- RbPdF5 (rubidium palladium fluoride) [Imma, no. 74]: HSE06 calculated E_gap 2.08 eV
- KNa2InCl6 [R3]: r2SCAN+rVV10 calculated E_gap 4.40 eV
- BaBiO2I [Cmcm, no. 63]: HSE06 calculated E_gap 4.00 eV
- Fr3Ag3As2 [R-3m]: HSE06 calculated E_gap 1.95 eV